Calculated properties

1. interface between N-terminated rocksalt TaN(111) and fcc Al(111), stacking from bottom to top, 13:16 coincidence cell, strain ≤ 0.4%, close-packed rows rotated by 14° from one crystal to the next: LAK + Landauer transport (remark: the same calculation in r2SCAN missed its lab check on sharp joins of pure metals; an idealized interface; a layer is distorted or partly rebuilt) specific resistance 5.13 fΩ m², Landauer conductance per area 0.1727 ×10¹⁵ S/m²
2. Σ19 (32-50)[0001] symmetric tilt grain boundary in hcp Zr: LAK + Landauer transport (remark: the same calculation in r2SCAN missed its lab check; a lower structure may exist; may depend on the cell's size; the boundary changed form in its last relaxation) specific resistance 2.75 fΩ m², mean electron reflection probability 56.6 %, Landauer conductance per area 0.2061 ×10¹⁵ S/m²
3. (415̄3) twinning boundary in the WC-type phase of TaN: PBEsol + Landauer transport (remark: the same calculation in r2SCAN missed its lab check on pure metals' clean boundaries; a lower structure may exist; sensitive to the cell, as the crystal has few channels) specific resistance 32.6 fΩ m², mean electron reflection probability 58.2 %, Landauer conductance per area 0.01785 ×10¹⁵ S/m²
4. Ru(0001)/OsAl(110) junction between hcp Ru and CsCl-type OsAl, bottom layer first, 10 lower to 5 upper surface cells, strain at most 2.4%, close-packed rows parallel: r²SCAN + Landauer transport (remark: this method missed its lab check on sharp joins of pure metals; an idealized interface) specific resistance 1.05 fΩ m², mean electron reflection probability (incident from the lower Ru) 65.2 %, mean electron reflection probability (incident from the upper OsAl) 57.3 %, Landauer conductance per area 0.5829 ×10¹⁵ S/m²
5. (202̄1) symmetric tilt grain boundary about the [12̄10] axis in hcp Hf: PBEsol + Landauer transport (remark: the same calculation in r2SCAN missed its lab check) specific resistance 1.84 fΩ m², mean electron reflection probability 49.1 %, Landauer conductance per area 0.2666 ×10¹⁵ S/m²
6. Σ85 (11 7 0)[001] symmetric tilt grain boundary in bcc W: LAK + Landauer transport (remark: the same calculation in r2SCAN missed its lab check) specific resistance 1.52 fΩ m², mean electron reflection probability 52.7 %, Landauer conductance per area 0.3458 ×10¹⁵ S/m²